{"formula": "Fe₂Pd₃Ni", "sg": "C2/m", "case": "(100) face, 11.8 Å thick layer", "xc": "r2SCAN", "magnetic moment [Bohr magnetons per atom]": 1.44}
{"formula": "Y₂Rh₂Zn", "sg": "C2/c", "xc": "PET-OMat-S (machine-learned potential)", "min. optical phonon freq. at Γ (imag. as negative) [1/cm]": 77.56}
{"formula": "YCu₄Zn₂", "sg": "I4/mmm", "case": "(101) face, 11.6 Å thick layer", "xc": "PBEsol", "surface formation energy [J m-2]": 1.66}
{"formula": "La3AuGa3Ge2", "sg": "P31m", "case": "Hg substituting for Au, 1 in 6", "xc": "r2SCAN", "substitution energy [eV]": 0.97}
{"formula": "RhCo4", "sg": "R-3m", "case": "(10-11) surface, 4.4 Å film", "xc": "PBEsol+DMFT", "maximum long-time d-shell magnetic moment in the paramagnetic phase [μB]": 1.465, "highest instantaneous on-site magnetic moment of the d electrons [μB]": 1.844, "quasi-particle mass in units of the bare band mass": 3.433}
{"formula": "K₂VCl₃F", "sg": "Immm", "xc": "PET-OMat-S+D3(BJ) (machine-learned potential)", "remark": "not the ground state", "incompressibility [GPa]": 32}
{"formula": "MnPt₃Sb₈", "sg": "R3̄", "xc": "GAM", "remark": "not the ground state", "DOS within ~0.4 eV of EF [states/eV per atom]": 0.344, "spin polarization around the Fermi energy [%]": -14.20, "max. atomic spin moment ms [μB]": 3.319}
{"formula": "normal spinel NiAl₂O₄", "case": "Co_Ni, 12.5% Co doping", "xc": "GAM", "remark": "doubtful: the cells may differ in a second way, such as a distortion that only some of them made, so their differences needn't come from the stated change", "DOS within ~0.4 eV of EF [states/eV per atom]": 0.442}
{"formula": "MgCdZnO₃", "sg": "P2/m", "case": "Ga_Zn (site 2 of 2), 25% Ga doping", "xc": "HSE06", "computed largest energy gap near the Fermi level [eV]": 1.626, "computed HOMO-LUMO gap [eV]": 0.000}
{"formula": "Hf₃Si₂", "sg": "P4/mbm", "case": "Ru_Hf (4-fold site), 1 of 24 replaced", "xc": "MS0", "DOS within ~0.4 eV of EF [states/eV per atom]": 0.606}
{"formula": "InAlTe₃", "sg": "Cmc2₁", "xc": "r²SCAN+D3(BJ)", "electron effective mass m* [m_0]": 0.51}
{"formula": "BaAu₂AgGa", "sg": "I4̄m2", "case": "(100) face, 4.4 Å thick layer", "xc": "HSE06", "computed energy band gap [eV]": 0.00}